Computed values

Calculations on planar-constrained hexagonal h-AlN with 16.7% of the cations replaced by B (-1% biaxial strain relative to the wurtzite phase's (0001) plane, one Al40B8N48 SQS cell) with HSE06 on r2SCAN+rVV10 geometries (remark: not checked against measurements) yield a ΔE_v (E_v minus that of the wurtzite film, anion-referenced) of 1.01 eV and an anion-aligned CBM shift from the wurtzite film of -0.43 eV.